Simulation summary

## AlB2-type TiB2 in P6/mmm, +2% biaxial strain in the (0001) plane, other dimensions held
PET-OMat-S (machine-learned potential) results
strain energy per atom: 14.69 meV per atom
mean in-plane stress (negative in compression): 13.21 GPa

## AlAs, -2.25% (001) biaxial strain
MACE-MPA-0 (machine-learned potential) results
strain energy per atom: 7.388 meV per atom
mean in-plane stress (negative in compression): -2.251 GPa

## 2H-SiC, -1% (101̄0) biaxial strain
Tersoff (force field) results
strain energy per atom: 3.709 meV per atom
mean in-plane stress (negative in compression): -5.994 GPa

## GaBP2 in P3m1, +3.6% biaxial strain in the (0001) plane, other dimensions held
PET-OMat-S (machine-learned potential) results
strain energy per atom: 28.27 meV per atom
mean in-plane stress (negative in compression): 7.386 GPa

## ordered In₀.₅Ga₀.₅N in R3m, uniaxial strain ∥ [0001]: +3%, transverse dimensions constant
GGA-PBEsol results
strain energy per atom: 10.71 meV per atom
longitudinal stress in uniaxial tension (+) or compression (−): 9.015 GPa

## Ga₂AlBN₄ in P4̄2m, +1.5% (001) biaxial strain
PET-OMat-S+D3(BJ) (machine-learned potential) results
strain energy per atom: 4.679 meV per atom
mean in-plane stress (negative in compression): 5.090 GPa

## ordered Sn₀.₂₅Si₀.₇₅ in P3m1, -0.8% (0001) biaxial strain
r²SCAN results
strain energy per atom: 1.749 meV per atom
mean in-plane stress (negative in compression): -1.521 GPa

## layered LiRhO2 in R-3m, -3% biaxial strain in the (0001) plane, other dimensions held
PET-OMAD-S (machine-learned potential) results
strain energy per atom: 19.66 meV per atom
mean in-plane stress (negative in compression): -11.88 GPa